Crystal & Space group & Case & Method & Remark & Net spin moment of the cell [μB] & Largest spin moment on one atom [μB] \\
\hline
ordered Ga$_{0.5}$Al$_{0.5}$N & R3m & point defect $\mathrm{Sn_{Ga}}$ (site 2 of 4), doped with 8.33% tin & DFT-LDA & doubtful & 0.310 & 0.120 \\